{"compound": "VMoN2(10-10)", "space_group": "P-3m1", "system": "slab thickness = 4.8 Å", "method": "DFT-LDA", "density of states within about 0.2 eV of the Fermi level [states/eV per atom]": 0.578}
{"compound": "CoNiAl5(010)", "space_group": "Cm", "system": "slab thickness = 7.0 Å", "method": "DFT (PBE)", "density of states within about 0.2 eV of the Fermi level [states/eV per atom]": 0.586}
{"compound": "PdCu3As2", "space_group": "P-4m2", "method": "PW91", "density of states within about 0.2 eV of the Fermi level [states/eV per atom]": 0.337}
{"compound": "Na2LiNi3O6(001)", "space_group": "P-1", "system": "slab thickness = 18.6 Å", "method": "DFT (PBEsol)", "remark": "doubtful", "density of states within about 0.2 eV of the Fermi level [states/eV per atom]": 0.220, "spin polarisation near the Fermi level [%]": 94.42}
{"compound": "PdAgCuIn", "space_group": "P3m1", "method": "PW91", "density of states within about 0.2 eV of the Fermi level [states/eV per atom]": 0.335, "mean Fermi velocity [10⁵ m/s]": 8.464}
{"compound": "TiWRh2", "space_group": "P4/mmm", "system": "(110) surface, 5.9 Å film", "method": "r2SCAN meta-GGA", "density of states within about 0.2 eV of the Fermi level [states/eV per atom]": 0.901}
{"compound": "BaNiS2(100)", "space_group": "P4/nmm", "system": "slab thickness = 10.8 Å", "method": "r2SCAN meta-GGA", "density of states within about 0.2 eV of the Fermi level [states/eV per atom]": 0.516}
{"compound": "HfBiZn", "space_group": "P4/mmm", "method": "DFT (PBE)", "density of states within about 0.2 eV of the Fermi level [states/eV per atom]": 0.636}
{"compound": "IrRh(110)", "space_group": "Pmmm", "system": "slab thickness = 8.9 Å", "method": "MS2", "density of states within about 0.2 eV of the Fermi level [states/eV per atom]": 1.319}
{"compound": "zinc-blende GaBi", "space_group": "F-43m", "system": "(110) surface, 6.7 Å film", "method": "DFT (PBEsol)", "density of states within about 0.2 eV of the Fermi level [states/eV per atom]": 0.168}
{"compound": "B2 AuMg(110)", "system": "slab thickness = 9.2 Å", "method": "DFT (PBEsol)", "density of states within about 0.2 eV of the Fermi level [states/eV per atom]": 0.345}
{"compound": "cubic zirconium nitride(110)", "system": "slab thickness = 8.1 Å", "method": "optB88-vdW", "density of states within about 0.2 eV of the Fermi level [states/eV per atom]": 0.553}
{"compound": "orthorhombic TiNiSi(010)", "space_group": "Pnma", "system": "slab thickness = 7.3 Å", "method": "r2SCAN meta-GGA", "density of states within about 0.2 eV of the Fermi level [states/eV per atom]": 0.908}
{"compound": "orthorhombic nickel germanide(001)", "space_group": "Pnma", "system": "slab thickness = 11.5 Å", "method": "DFT (PBEsol)", "density of states within about 0.2 eV of the Fermi level [states/eV per atom]": 0.469}
{"compound": "PbGe", "space_group": "F-43m", "system": "(110) surface, 13.7 Å film", "method": "r2SCAN meta-GGA", "remark": "doubtful", "density of states within about 0.2 eV of the Fermi level [states/eV per atom]": 0.149}
{"compound": "VGeO4(100)", "space_group": "Cmmm", "system": "slab thickness = 6.3 Å", "method": "DFT (PBEsol)", "remark": "doubtful", "density of states within about 0.2 eV of the Fermi level [states/eV per atom]": 0.122, "spin polarisation near the Fermi level [%]": 91.07}
{"compound": "hexagonal close-packed technetium(10-10)", "system": "slab thickness = 9.4 Å", "method": "r2SCAN meta-GGA", "density of states within about 0.2 eV of the Fermi level [states/eV per atom]": 1.024}
{"compound": "HfZrC2(110)", "space_group": "P4/mmm", "system": "slab thickness = 9.4 Å", "method": "DFT-LDA", "density of states within about 0.2 eV of the Fermi level [states/eV per atom]": 0.183}
{"compound": "LaCuAl3", "space_group": "I4mm", "method": "PBE+D3(BJ)", "density of states within about 0.2 eV of the Fermi level [states/eV per atom]": 0.268}
{"compound": "HfTiN2(110)", "space_group": "P4/mmm", "system": "slab thickness = 8.7 Å", "method": "DFT (PBE)", "density of states within about 0.2 eV of the Fermi level [states/eV per atom]": 0.466}
{"compound": "D022 TiAl3", "space_group": "I4/mmm", "system": "(100) surface, 3.8 Å film", "method": "DFT-LDA", "density of states within about 0.2 eV of the Fermi level [states/eV per atom]": 1.091}
{"compound": "iron platinum(11-20)", "space_group": "R-3m", "system": "slab thickness = 6.7 Å", "method": "DFT (PBEsol)", "density of states within about 0.2 eV of the Fermi level [states/eV per atom]": 0.989, "spin polarisation near the Fermi level [%]": -46.07, "largest spin moment on one atom [μB]": 3.084}
{"compound": "NiRu(110)", "space_group": "P4/mmm", "system": "slab thickness = 5.4 Å", "method": "RPBE", "remark": "doubtful", "density of states within about 0.2 eV of the Fermi level [states/eV per atom]": 1.604}
{"compound": "LaCu2In", "system": "(110) film, ~7 Å thick", "method": "PW91", "density of states within about 0.2 eV of the Fermi level [states/eV per atom]": 0.640}
{"compound": "CsNdTe2", "space_group": "R-3m", "method": "DFT (PBEsol)", "remark": "not the ground state", "density of states within about 0.2 eV of the Fermi level [states/eV per atom]": 1.690, "mean Fermi velocity [10⁵ m/s]": 0.526, "spin polarisation near the Fermi level [%]": 99.77, "largest spin moment on one atom [μB]": 2.988}
{"compound": "Zr2N2O", "system": "(001) film, roughly 8 angstroms thick, using the ordered phase's crystallographic axes, outermost oxygen atoms replaced by selenium", "method": "DFT (PBEsol)", "density of states within about 0.2 eV of the Fermi level [states/eV per atom]": 0.099}
{"compound": "MgAg3", "system": "(111) film, ~7 Å thick", "method": "DFT (PBEsol)", "density of states within about 0.2 eV of the Fermi level [states/eV per atom]": 0.449}
{"compound": "rock salt titanium nitride(001)", "space_group": "Fm-3m", "system": "slab thickness = 6.3 Å", "method": "WC", "density of states within about 0.2 eV of the Fermi level [states/eV per atom]": 0.397}
{"compound": "TaMoSe4", "space_group": "Cm", "system": "sheet, 5-layer", "method": "rVV10", "density of states within about 0.2 eV of the Fermi level [states/eV per atom]": 0.613}
{"compound": "SnGe", "space_group": "F-43m", "method": "PW91", "remark": "doubtful", "density of states within about 0.2 eV of the Fermi level [states/eV per atom]": 0.058}
{"compound": "NbAl3", "system": "(100) film, about 8 Å thick, with Ni for the outermost Al", "method": "DFT (PBE)", "density of states within about 0.2 eV of the Fermi level [states/eV per atom]": 1.055}
{"compound": "Co2AsSb(010)", "space_group": "Cm", "system": "slab thickness = 5.5 Å", "method": "r2SCAN meta-GGA", "density of states within about 0.2 eV of the Fermi level [states/eV per atom]": 1.016}